DFT results

## Ir1 Sc1 Si1 in Pnma
r²SCAN results
3d orbital population per Sc atom (occupied states): 1.9
scandium 3d band centre (filled states only, Fermi level at zero): -2.46 eV
5d orbital population per Ir atom (occupied states): 8.1
iridium 5d band centre (filled states only, Fermi level at zero): -3.50 eV
3p orbital population per Si atom (occupied states): 3.0
silicon 3p band centre (filled states only, Fermi level at zero): -3.98 eV

## As2 Pd8 Si1 in C2/m
r²SCAN results
real part of the dielectric function at 633 nm: -4.0
ε2 at 633 nm: 20

## Br6 Li1 Os1 Rb1 in P312, 189Os Mössbauer spectroscopy
r2SCAN+rVV10 results
Os Mössbauer isomer shift with respect to the ¹⁸⁹Ir source: 1.08 mm/s

## Cr1 Cs1 P2 S6 Te1 in C2
r2SCAN+rVV10 shifted to the HSE06 gap results
refractive index along the c axis at 589 nm: 2.20
real part of the refractive index for E ∥ b at 589 nm: 2.59
n(589 nm) for E ⊥ bc: 2.61

## Ba1 O6 Sb1 V1 in P3̄1c
r²SCAN results
avg. Bader vol. (Ba): 25.7 Å³
avg. Bader vol. (V): 6.2 Å³
avg. Bader vol. (Sb): 9.2 Å³
avg. Bader vol. (O): 15.4 Å³

## In4 Rh2 Y3 in P6̄
r²SCAN results
remark: metallic, and in good metals electrons carry most of the heat
bulk modulus divided by modulus of rigidity: 2.35
longitudinal sound velocity vL: 4.26 km s⁻¹
sound velocity vT (shear mode): 2.22 km s⁻¹
average acoustic velocity: 2.48 km s⁻¹
Debye temperature: 262 K
minimum phonon thermal conductivity: 0.61 W/m-K

## Lu1 Mn2 Si2 in I4/mmm
r²SCAN results
5d orbital population per Lu atom (occupied states): 2.4
lutetium 5d band centre (filled states only, Fermi level at zero): -3.01 eV
4f orbital population per Lu atom (occupied states): 14
lutetium 4f band centre (filled states only, Fermi level at zero): -4.61 eV
3d orbital population per Mn atom (occupied states): 5.9
manganese 3d band centre (filled states only, Fermi level at zero): -2.15 eV

## Pd6 Sb1 Sc1 in P4/mmm
r²SCAN results
atomic volume: 15.9 A^3/atom

## Al3 Hf3 Ir1 Si2 in P6̄2m
r²SCAN results
calculated band gap Eg: 0.00 eV

## TaZn in P4/mmm
r²SCAN results
5d orbital population per Ta atom (occupied states): 4.4
tantalum 5d band centre (filled states only, Fermi level at zero): -1.91 eV
3d orbital population per Zn atom (occupied states): 9.9
zinc 3d band centre (filled states only, Fermi level at zero): -7.21 eV

## As2 P1 Sb1 Sr6 in P2₁/c
r2SCAN+rVV10 results
atomic volume: 36.5 A^3/atom

## Ge1 O8 Ru1 Y2 in C2
r²SCAN results
maximum local spin magnetic moment μ_spin within a sphere: 0.86 μB

## S6 Si1 Sn4 in Cc
r2SCAN+rVV10 results
enthalpy of formation: -0.48 eV atom⁻¹

## Ge1 Si1 Ti2 in Amm2
r²SCAN results
enthalpy of formation: -0.69 eV atom⁻¹

## In5 Pd4 Rh1 in P4/mmm
r²SCAN results
calculated band gap Eg: 0.00 eV

## Hf7 O15 Sr1 in P1
r2SCAN shifted to the HSE06 gap results
absorption threshold for vertical transitions at α = 1 μm⁻¹: 6.12 eV
calculated onset energy in excess of the band gap Eg: 0.18 eV
absorption threshold for vertical transitions at α = 10 μm⁻¹: 6.51 eV
α_dir(589 nm): 0.00 per μm
ideal solar conversion efficiency of a 0.5 micron thick PV cell without phonon-assisted absorption: 0.0 %